* Ag5Cl3Br2 (Immm), (100) surface, 7.8 Å film: DFT (LDA) electron affinity 5.11 eV
* AuAlO2 (R-3m), (11-20) surface, 4.3 Å film: DFT-PBEsol electron affinity 3.97 eV
* ordered Sn$_{0.5}$Ge$_{0.5}$O$_2$(001) surface (#88), 10.9 Å slab: DFT-PBE electron affinity 6.74 eV
* ordered Sn$_{0.5}$Ge$_{0.5}$(100) surface (#25), 11.0 Å film with H-terminated surfaces: DFT-PBEsol electron affinity 4.02 eV
* ordered MoS$_{0.25}$Se$_{1.75}$ (#8), two-dimensional structure, 2 layers thick: r2SCAN+D3(BJ) (remark: doubtful) electron affinity 3.96 eV
* CdZn$_2$O$_3$(010) surface (#44), 20.0 Å slab: DFT-PBEsol electron affinity 5.66 eV
* Ruddlesden-Popper Ba2SnO4 (I4/mmm), (001) surface, 6.6 Å film: HSE06@PBE electron affinity 1.15 eV
* W$_4$S$_3$O$_5$, neutral S vacancy (site 1 of 2) in a sheet, 36 atoms/cell: DFT-PBEsol (remark: doubtful) electron affinity 4.39 eV
* Al$_2$CS(11-20) surface (#156), 8.6 Å slab: DFT-PBE electron affinity 3.34 eV
* ordered Sn$_{0.25}$Si$_{0.25}$Ge$_{0.5}$(11-20) surface (#160), 4.1 Å film with H-terminated surfaces: DFT-PBEsol electron affinity 3.11 eV
* InScAl$_2$O$_6$(010) surface (#14), 7.7 Å slab: PBE0 electron affinity 3.48 eV
* ordered In$_{0.5}$Ga$_{0.5}$N, film, in (11-20) orientation,, with a thickness of about 8 Å, orientation given in the ordered crystal's own axes: rSCAN electron affinity 4.61 eV
* ferroelectric sodium nitrite(110) surface, 6.1 Å slab: HSE06@PBE electron affinity 2.35 eV
* BaAg$_2$SnS$_4$(010) surface (#23), 7.1 Å slab: DFT-r2SCAN electron affinity 3.88 eV
* beta-silicon nitride(0001) surface, 5.8 Å slab: DFT-PBEsol electron affinity 3.94 eV [experiment: Si3N4 (amorphous): electron affinity 2.1 eV]
* ordered In$_{0.5}$Ga$_{0.5}$P$_{0.5}$Sb$_{0.5}$(11-20) surface (#156), 8.4 Å slab: DFT-PBEsol electron affinity 3.90 eV
* Ga$_2$NP(11-20) surface (#156), 7.0 Å slab: DFT-PBEsol electron affinity 4.24 eV
* orpiment (As2S3) (P21/c), sheet, 1 layer: DFT (LDA) electron affinity 3.94 eV
* MoTe2, sheet: DFT-HSE06 electron affinity 3.49 eV
* 24H-cadmium(II) iodide, two-dimensional structure, 2 layers thick: PBE0@PBE electron affinity 3.31 eV
* YInScAlN$_4$(010) surface (#8), 8.8 Å slab: HSEsol electron affinity 2.59 eV
* rhombohedral tungsten disulphide, two-dimensional structure, 4 layers thick: PBE+D3(BJ) (remark: doubtful) electron affinity 3.86 eV
* BeSiCS, sheet: HSE03 (remark: doubtful) electron affinity 4.31 eV
* ordered Hf$_{0.5}$Ti$_{0.5}$O$_2$(001) surface (#13), 7.7 Å slab: DFT-PBEsol electron affinity 3.97 eV
* aluminum arsenide(110) surface, 6.0 Å slab: DFT-PBEsol electron affinity 5.15 eV [experiment: AlAs (F-43m): electron affinity 3.5 eV (approximate value)]
* CuPt-ordered GaP$_{0.5}$As$_{0.5}$(11-20) surface (#160), 4.0 Å slab: HSE06@PBE electron affinity 3.39 eV
* ordered In$_{0.5}$Al$_{0.5}$P$_{0.5}$As$_{0.5}$(11-20) surface (#156), 6.1 Å slab: HSE06@PBE electron affinity 4.25 eV
* GeBi2Te4 (R3m), sheet, 1 layer: DFT-HSE06 (remark: doubtful) electron affinity 4.21 eV
* BiSbSe$_3$ (#160), two-dimensional structure, 2 layers thick: r2SCAN+D4 (remark: doubtful) electron affinity 4.91 eV
* ordered CaZnS$_{1.5}$Se$_{0.5}$(11-20) surface (#156), 8.3 Å slab: DFT-r2SCAN electron affinity 2.55 eV
* ordered Bi$_2$Se$_{0.5}$S$_{2.5}$ (#6), two-dimensional structure, 2 layers thick: r2SCAN+D4 (remark: doubtful) electron affinity 5.07 eV
* monoclinic zirconium dioxide(010) surface, 5.2 Å slab: DFT-PBE electron affinity 1.70 eV [experiment: ZrO2 (phase not stated): electron affinity 2.07 eV]